Calculated properties

compound; system; theory; remark; net spin on all the Na atoms [electrons]; net spin on all the O atoms [electrons]; net spin on all the Sc atoms [electrons]; net spin on all the Sr atoms [electrons]; net spin on all the Ti atoms [electrons]
tetragonal SrTiO3; pair made of a Sc-for-Ti substitution and a Na-for-Sr substitution, charge -1, spin 1/2, about C1 symmetry; r²SCAN on HSE06 geometries; "this charge is never the stable one; some of the distortion may be the host's own"; 0.00; 1.09; 0.00; -0.01; -0.07